Crystal	Symmetry	Functional	Remark	Energy of mixing from YCuC and LuCuC in the P42/mmc structure [meV/atom]
Cu2LuYC2	#69	LDA+SOC	doubtful: it includes the strain energy of another functional's geometry	3.884
Cu4Lu3YC4	#121	r2SCAN	-	1.466